Computed values

* C₈H₁₁BF₄N₆O₂ [#2]: r2SCAN+rVV10 shifted to the HSE06 gap principal refractive index at 589 nm (43° from a) 1.46, real part of the refractive index at 589 nm with the electric field 63° off the b axis 1.76, real part of the refractive index at 589 nm with the electric field 27° off the b axis 1.97
* YIr₂O₆ [#162]: r2SCAN shifted to the HSE06 gap n⊥c (λ = 589 nm) 0.82, refractive index at 589 nm for light polarized along c 1.92
* HfO2 [Pbcn]: r2SCAN shifted to the HSE06 gap refractive index n along [100] at λ = 589 nm 2.02, refractive index n along [010] at λ = 589 nm 2.04, refractive index at 589 nm for light polarized along c 2.09; vs measured: HfO2 (phase not stated): refractive index 2.122 (at 589 nm), refractive index 1.95 (infrared)
* (NH4)2V(NH3)Cl5 [Pnma]: r2SCAN+U+rVV10 shifted to the HSE06 gap refractive index n along [100] at λ = 589 nm 1.76, refractive index n along [010] at λ = 589 nm 1.72, refractive index at 589 nm for light polarized along c 1.78
* Cs₃NaBe₂Cl₈ [#164]: r2SCAN+rVV10 shifted to the HSE06 gap n⊥c (λ = 589 nm) 1.66, refractive index at 589 nm for light polarized along c 1.67
* Cs₂LaPrS₄ [#10]: r2SCAN+rVV10 shifted to the HSE06 gap index of refraction at 589 nm for light polarized perpendicular to the ab-plane 2.20, refractive index n along [100] at λ = 589 nm 2.30, refractive index n along [010] at λ = 589 nm 2.30
* RbLaHgSe₃ [#63]: r2SCAN+rVV10 shifted to the HSE06 gap refractive index n along [100] at λ = 589 nm 2.69, refractive index n along [010] at λ = 589 nm 2.56, refractive index at 589 nm for light polarized along c 2.73
* K3NaIn2Br6 [C2/m]: r2SCAN+rVV10 shifted to the HSE06 gap refractive index approximately perpendicular to (001) at a wavelength of 589 nm 1.93, refractive index n along [010] at λ = 589 nm 1.94, principal refractive index at 589 nm (6° from a) 1.94
* KZnPuTe₃ [#63]: r2SCAN+rVV10 shifted to the HSE06 gap refractive index n along [100] at λ = 589 nm 3.60, refractive index n along [010] at λ = 589 nm 2.64, refractive index at 589 nm for light polarized along c 2.99
* LiBa2GaO4 [P21/m]: r2SCAN shifted to the HSE06 gap refractive index n along [010] at λ = 589 nm 1.85, principal refractive index at 589 nm (37° from a) 1.90, principal index of refraction at λ = 589 nm with vibration direction 18° from c 1.92
* Cu₂InAlTe₄ [#121]: r2SCAN+rVV10 shifted to the HSE06 gap n⊥c (λ = 589 nm) 3.44, refractive index at 589 nm for light polarized along c 3.53
* CsScF₄ [#59]: r2SCAN shifted to the HSE06 gap refractive index n along [100] at λ = 589 nm 1.49, refractive index n along [010] at λ = 589 nm 1.49, refractive index at 589 nm for light polarized along c 1.52
* ReTe₂ [#2]: r2SCAN+rVV10 shifted to the HSE06 gap index of refraction at 589 nm for light polarized perpendicular to the ab-plane 3.81, real part of the refractive index at 589 nm with the electric field 20° off the b axis 4.92, principal refractive index at 589 nm (9° from a) 5.23
* C₆H₉N₃S [#2]: r2SCAN+rVV10 shifted to the HSE06 gap principal index of refraction at λ = 589 nm with vibration direction 46° from c 1.64, real part of the refractive index at 589 nm with the electric field 29° off the b axis 1.87, principal refractive index at 589 nm (35° from a) 2.07
* TiP2O7 [C2/c]: r2SCAN shifted to the HSE06 gap principal refractive index at 589 nm (12° from a) 1.87, refractive index n along [010] at λ = 589 nm 1.90, principal index of refraction at λ = 589 nm with vibration direction 25° from c 1.94
* C₂₀H₁₄O₄ [#2]: r2SCAN+rVV10 shifted to the HSE06 gap principal refractive index at 589 nm (44° from a) 1.63, real part of the refractive index at 589 nm with the electric field 53° off the b axis 2.11, principal index of refraction at λ = 589 nm with vibration direction 32° from c 2.27